r²SCAN+rVV10 gives a (121)-oriented triclinic CuC₅N₂H₅I surface (space group P1̄) (H-terminated, with I beneath, from the bulk band edges) an ionization potential of 5.05 eV.

r²SCAN with HSE06 band edges predicts that a magnesium self-interstitial in anti-bixbyite trimagnesium dinitride (under the most favorable growth conditions for the defect) (remark: further charges may be stable) has a formation energy with Fermi level at valence band top (charge +2) of -2.35 eV, a formation energy with Fermi level at valence band top (charge +1) of 0.27 eV and a formation energy with Fermi level at valence band top (charge 0) of 2.99 eV.